Simulation summary

| compound | system | method | remark | net Ni growth per cycle (300 °C) [atoms/nm²] | net Si growth per cycle (300 °C) [atoms/nm²] |
|---|---|---|---|---|---|
| thermal ALD cycle Ni(CO)4 → purge → Si3H8 → purge for NiSi on the Ni/Si-terminated (111) surface of NiSi | doses: 10 Pa for 2 s then 100 Pa for 10 s, with 5 s purges | a mean-field microkinetic model on r2SCAN+rVV10//rev-vdW-DF2 (worse than guessing on published processes) | this model missed its lab check; growth from the precursor alone may be false; the model has no sink for the precursor's carbon, so any that stays limits growth; self-limited growth, off the film's composition | 9.5 | 19 |